With PET-OMat-S (machine-learned potential), we obtain for cubic Mn3SnN (Pm-3m, No. 221) a ΔEf of -0.22 eV/atom. With PBE, we obtain for tetragonal VWO5 (I4mm, No. 107) (at 12 gigapascals) a volume strain εV of -8.478 %. With RPBE+D3, we obtain for α-Mg (at 4 gigapascals) a mean density of states in a window of roughly ±0.2 eV centred on EF of 0.400 states/eV per atom. With PBE, we obtain for rhombohedral ScGaO3 (R3c, No. 161) (at 10 gigapascals) a mean atomic volume of 10.4 Å³/atom. Calculations on tetragonal Ba2MnCoO6 (P4/mmm, No. 123) with MACE-MPA-0 (machine-learned potential) (remark: without LO-TO splitting) yield a highest-frequency Γ mode without LO–TO splitting of 455 cm⁻¹. With PBE, we obtain for monoclinic HfTiSe4 (P21/m, No. 11) (remark: doubtful) a hole conductivity effective mass (directional harmonic mean) of 0.289 mₑ. Calculations on tetragonal NiCuAl2 (P4/mmm, No. 123) (+1% biaxial (100) strain at constant perpendicular cell length) with MACE-MPA-0 (machine-learned potential) yield an elastic strain energy of 2.305 meV/atom and a half-trace of the in-plane stress tensor (compression negative) of 2.860 GPa. Calculations on Pb2ZrTiO6 (P4/mmm) with PBEsol (remark: doubtful) yield a conduction-band effective mass of 0.26 mₑ. Calculations on tetragonal TiV4Si3 (I4/mcm, No. 140) ((001) plane strained biaxially by -1.2%) with r²SCAN yield a mean atomic volume of 13.0 Å³/atom. With PBE+U, we obtain for Li3V3TiO8 (P21/c) a ΔEf of -2.68 eV/atom. With HSE06@PBE, we obtain for AgPF4 (Cmmm) a computed energy band gap of 2.45 eV. Calculations on orthorhombic AlTaO4 (Cmmm, No. 65) (at 6 gigapascals) with GW (G₀W₀@PBE) yield a computed min. direct gap of 3.554 eV. Calculations on ZnPb3O4 (P4mm) with PBE+D3(BJ) yield a conduction-band effective mass of 0.45 mₑ. With vdW-DF, we obtain for orthorhombic Nb3W4Mo (Cmm2, No. 35) ((001) plane strained biaxially by +2%) a mean atomic volume of 17.6 Å³/atom. Calculations on WNb3 (P4/mmm) with revPBE yield a computed energy band gap of 0.00 eV. Calculations on trigonal Hg2SeTe (P3m1, No. 156) with SevenNet-0 (machine-learned potential) yield an incompressibility of 36 GPa.